Computed values

compound; space group; case; theory; remark; result
PdPt3; I4/mmm; ε_biax = -1.5% in the (001) plane; EAM (force field); -; "strain-induced change in total energy 5.056 meV/atom; average in-plane stress (tensile positive) -3.659 GPa"
YbRb2Cl4; I4/mmm; -; r²SCAN+SOC; doubtful: it includes the strain energy of another functional's geometry; E_f -2.40 eV/atom
Ag3Pd5; Cmmm; +1.6% axial strain in the [010] direction; PET-OMAD-S (machine-learned potential); -; cell volume per atom 15.3 Å³ per atom
ZnNa2Cl4; Cmmm; -; r2SCAN; -; computed bandgap 4.87 eV